Computed values

formula & space group & method & static ε_r \\
\hline
6H-Ba4Ta2O9 & P6_3/m & DFT (r2SCAN) & 17.0 \\
O4 W1 Y1 & C2 & r2SCAN+U and HSE06 & 21.8 \\
LiFePO4 & Cmcm & r2SCAN+U and HSE06 & 8.9 \\
Zn2MnWN4 & I-42m & r2SCAN and HSE06 & 12.3 \\